First-principles data

Within mBEEF, Sr2CaRuO6 (I4/m) is found to have a formation energy of -2.41 eV/atom.
Within r2SCAN+SOC, In3Ga2As2Bi3 (No. 160) is found to have a formation energy of -0.14 eV/atom.
NiZnRuTa (No. 47) was studied in LDA, where its formation energy equals -0.22 eV/atom.
Within PBEsol, FeB-type ZrSi is found to have a formation energy of -1.03 eV/atom. When it is measured, the formation enthalpy is -35 kcal/mol (B27 orthorhombic).
Al5PtMoNb (No. 25) was studied in r2SCAN, where its formation energy equals -0.52 eV/atom.
Within optPBE-vdW, Ru4NbWTi2 (No. 123) is found to have a formation energy of -0.33 eV/atom.
CaF2 (No. 58) was studied in PBEsol, where its formation energy equals -3.90 eV/atom. Experimentally, CaF2 (Fm-3m) has a formation enthalpy of -291.5 kcal/mol (298 K).
SnAgPdHf (No. 216) was studied in PBEsol, where its formation energy equals -0.38 eV/atom.
Cs2TeCl4I2 (No. 139) was studied in PBEsol, where its formation energy equals -1.27 eV/atom.
Within LDA, Al5Ni4Cu (No. 123) is found to have a formation energy of -0.62 eV/atom.
Within r2SCAN+D3(BJ), CrSiTe3 (No. 148) is found to have a formation energy of -0.34 eV/atom.
Hf2SiS6 (No. 162) was studied in r2SCAN+D3(BJ), where its formation energy equals -1.41 eV/atom.
Within PBEsol, Ga2AlZn3Y3La3 (No. 44) is found to have a formation energy of -0.42 eV/atom.
Within r2SCAN, Al3GaSb3As (No. 6) is found to have a formation energy of -0.30 eV/atom.
Al3Sc3PNO6 (No. 8) was studied in r2SCAN, where its formation energy equals -2.72 eV/atom.
Within r2SCAN-L, Ga7PAs5Sb (R3m) (remark: doubtful: it includes the strain energy of another functional's geometry) is found to have a formation energy of -0.38 eV/atom.